Calculated properties

At the r²SCAN level, orthorhombic CoB2O4 (Imm2) shows a net magnetic moment of 0.00 μB/atom. At the r²SCAN level, trigonal Cs2ZrP2O8 (P-3m1) shows a net magnetic moment of 0.00 μB/atom. At the rev-vdW-DF2 level, matlockite-type BaIF (P4/nmm) shows a net magnetic moment of 0.00 μB/atom. At the r²SCAN level, orthorhombic Ta3CuSe6 (Cmc21) shows a net magnetic moment of 0.00 μB/atom.